Calculated properties

Formula, Case, Method, Remark, Result
amorphous GaZnO_x (Ga/Zn = 2/1), "O atom (neighbours Ga at 1.83 Å (which has 4 O), Zn at 1.89 Å (4 O), Zn at 1.90 Å (4 O); 2.83 Å from the defect) at an O vacancy holding one H (charge +1; as H on metal; the missing O was bonded to 2 Ga and 1 Zn; nearest metals Ga at 1.7 Å, Zn at 3.0 Å, Ga at 3.0 Å, Ga at 3.2 Å and Ga at 3.5 Å)", r2SCAN ΔSCF, "not checked against measurements; a learned potential made the glass; includes a lasting rearrangement of the glass; without the cell's charged background, about 0.2 eV higher per unit of positive charge", ΔEB(O 1s) with respect to the pristine-film O average -0.24 eV
non-polar orthorhombic (Pbcn) Hf0.5Zr0.5O2 with La on 6.25% of the cation sites and Cl on 3.12% of the anion sites, "stress-free, one quasi-random Hf15Zr15La2O62Cl2 cell", DFT-PBEsol, not checked against measurements, shortest axis of the pseudocubic unit cell 5.043 angstrom; second-longest pseudocubic lattice parameter 5.231 angstrom; longest pseudocubic axis 5.615 angstrom